- the reaction MoO2Cl2* → MoO2Cl* + Cl* on Mo(321) precovered with 5.4 Si per nm², 1.11 nm² cell: optB88-vdW//rev-vdW-DF2 (remark: the same calculation in rev-vdW-DF2 missed its lab check on clean surfaces' barriers; the barrier may be too high, as the path starts above the reactants' lowest state) transition-state energy referenced to the vapor-phase reactant -3.29 eV
- the reaction Ru(acac)2(CO)2* → Ru(acac)(CO)2* + acac* on Ru(10-15) precovered with 8.9 H per nm², 1.69 nm² cell, acac: acetylacetonate: RPBE//rev-vdW-DF2 (remark: the barrier may be too high, as the path starts above the reactants' lowest state; any barrier to entering the layer is left out; DFT didn't follow the whole path) transition-state energy referenced to the vapor-phase reactant 2.07 eV